{"formula": "free-standing wurtzite (P6_3mc) GaN(0001) slab with 6 cation layers", "case": "2×2 slab model with a 35 Å² cross section, F⁻/H⁺ added to the positive/negative side, 3 per side", "xc": "r2SCAN+rVV10", "remark": "not checked against measurements", "surface stress f along the 6.37 Å cell axis (f > 0 for tension) [N/m]": 1.13, "surface stress in the in-plane direction orthogonal to the 6.37 Å edge of the surface cell (positive values tensile) [N/m]": 1.16, "absolute in-plane shear surface stress parallel to the 6.37 Å cell edge [N/m]": 0.01}